Calculated properties

## HfSn3SSe7 (P3m1), -2.4% biaxial strain in the (0001) plane
r²SCAN+D3(BJ) results
strain along the (0001) plane normal: 1.583 %

## HfSnS$_2$Se$_2$ (P-3m1), -0.5% (0001) biaxial strain
r²SCAN+D3(BJ) results
strain along the (0001) plane normal: 0.298 %

## Zr2InN (P63/mmc), -0.75% biaxial strain in the (0001) plane
DFT-r2SCAN results
strain along the (0001) plane normal: 0.619 %

## Rb$_2$NaP (P6$_3$/mmc), +1.5% (0001) biaxial strain
DFT-HSE06 results
strain along the (0001) plane normal: -1.497 %

## CdI2-type hafnium diselenide, -3.6% (0001) biaxial strain
r²SCAN+D3(BJ) results
strain along the (0001) plane normal: 1.439 %

## HfCu2 (P6/mmm), +1.5% biaxial strain in the (0001) plane
DFT-r2SCAN results
strain along the (0001) plane normal: -1.588 %

## MgCd$_2$S$_2$Te (P3m1), +3% (0001) biaxial strain
DFT-HSE06 results
strain along the (0001) plane normal: -2.235 %

## SnGe$_3$C$_2$ (P3m1), -0.8% (0001) biaxial strain
DFT-r2SCAN results
strain along the (0001) plane normal: 0.309 %

## In$_2$AlP$_3$ (P-3m1), -1% (0001) biaxial strain
DFT-r2SCAN results
strain along the (0001) plane normal: 0.881 %

## In$_3$GaSe$_4$ (R3m), -1.5% (0001) biaxial strain
r²SCAN+D3(BJ) results
strain along the (0001) plane normal: 1.027 %

## Zr$_3$N$_4$ (zirconium(IV) nitride) (R-3m), +1.6% (0001) biaxial strain
DFT-r2SCAN results
strain along the (0001) plane normal: -1.471 %

## HfZr$_2$S$_2$Se$_4$ (P3m1), +1.5% (0001) biaxial strain
r²SCAN+D3(BJ) results
strain along the (0001) plane normal: -0.703 %

## Al$_2$AsSb (P3m1), +0.5% (0001) biaxial strain
DFT-r2SCAN results
strain along the (0001) plane normal: -0.210 %

## Mo$_2$CrMn$_3$ (R-3m), -0.5% (0001) biaxial strain
DFT-r2SCAN results
strain along the (0001) plane normal: 0.489 %

## InAl2P3 (P3m1), +0.5% biaxial strain in the (0001) plane
DFT-r2SCAN results
strain along the (0001) plane normal: -0.259 %

## AlGaN2 (R3m), +1.6% biaxial strain in the (0001) plane
DFT-r2SCAN results
strain along the (0001) plane normal: -0.609 %

## Cd$_2$SSe (R3m), -1.5% (0001) biaxial strain
DFT-r2SCAN results
strain along the (0001) plane normal: 1.358 %

## GaSnSe3 (P-31m), +1.5% biaxial strain in the (0001) plane
r²SCAN+D3(BJ) results
strain along the (0001) plane normal: -0.838 %

## ilmenite lithium niobate, +1% (0001) biaxial strain
DFT-r2SCAN results
strain along the (0001) plane normal: -0.279 %

## Cu$_2$MoBr$_6$ (R-3), -2.4% (0001) biaxial strain
r²SCAN+D3(BJ) results
strain along the (0001) plane normal: 1.355 %

## ScAuO$_2$ (P6$_3$/mmc), -1% (0001) biaxial strain
DFT-PBEsol results
strain along the (0001) plane normal: 0.616 %

## HfMoSi2C4 (P3m1), +2% biaxial strain in the (0001) plane
DFT-r2SCAN results
strain along the (0001) plane normal: -1.094 %

## In$_2$GaTe$_3$ (P-3m1), -2% (0001) biaxial strain
DFT-r2SCAN results
strain along the (0001) plane normal: 1.845 %

## Mg$_2$Zn$_3$S$_4$Te (R3m), +1.5% (0001) biaxial strain
DFT-HSE06 results
strain along the (0001) plane normal: -0.908 %